compound & symmetry & case & functional & remark & result \\
\hline
Sb2S3 & P21/c & -0.8% biaxial strain in the (010) plane & r2SCAN+D3(BJ) & - & longest distance from Sb to its first shell of neighbours 2.522 Å; strain normal to the (010) plane 0.440 % \\
trigonal F$_{6}$HfLiNa & No. 149 & - & PBEsol & - & elastic constant C33 91.65 GPa; elastic constant C44 33.53 GPa; Poisson's ratio (Hill average) 0.272; longitudinal speed of sound in a polycrystal 4.246 km/s; transverse speed of sound in a polycrystal 2.376 km/s; elastic Debye temperature 339.8 K \\
rhombohedral Al$_{2}$BGa$_{2}$Sb$_{5}$ & No. 160 & - & PET-OMAD-S (machine-learned potential) & without LO-TO splitting & highest zone-center phonon 530 cm⁻¹ \\
trigonal HfO$_{8}$W$_{2}$ & No. 164 & +1.6% biaxial strain in the (0001) plane & rVV10 & doubtful: it relaxed to a cell whose proportions differ from the given one's by over 8% & energy relative to the unstrained cell 1.975 meV/atom; mean in-plane stress, positive in tension 1.163 GPa \\
CdSiSb2 & I-42d & - & r2SCAN & without LO-TO splitting & highest zone-center phonon 333 cm⁻¹ \\
In2Ga2PSb3 & P3m1 & - & r2SCANh & - & calculated smallest direct gap 0.350 eV \\
orthorhombic BaGeSiZn$_{2}$ & No. 44 & - & HSE06 & - & calculated band gap 0.00 eV \\
hexagonal AgAl$_{2}$CuO$_{4}$ & No. 187 & - & M06-SX & - & calculated band gap 2.91 eV \\
rhombohedral SeTe$_{2}$ & No. 160 & -2% biaxial strain in the (0001) plane & MACE-MPA-0+D3(BJ) (machine-learned potential) & - & volume 28.8 Å³ per atom \\
tetragonal Ti$_{2}$ZnZr$_{3}$ & No. 123 & - & PBEsol & - & formation energy -0.05 eV per atom \\
monoclinic Au$_{2}$Ba$_{3}$Br$_{2}$O$_{4}$Sr & No. 8 & on the lattice of Ba3SrAu2O4I2 & DD-r2SCANH+SOC & - & calculated band gap 4.67 eV \\
GaAl2P2As & I-4m2 & - & r2SCAN & - & formation energy -0.62 eV per atom \\
Ca2MgSbAs & Cmc21 & - & LDA & - & formation energy -1.02 eV per atom \\
trigonal Ag$_{2}$Ge$_{2}$LaSr & No. 164 & - & PBEsol & doubtful: it relaxed to a cell whose proportions differ from the given one's by over 8%; without LO-TO splitting & highest zone-center phonon 183 cm⁻¹ \\
tetragonal CuGa$_{2}$PSe$_{2}$ & No. 119 & - & PET-OMat-S (machine-learned potential) & - & formation energy -0.45 eV per atom \\
cubic C$_{4}$Hf$_{3}$Nb & No. 221 & - & PBEsol & - & bulk modulus 268 GPa \\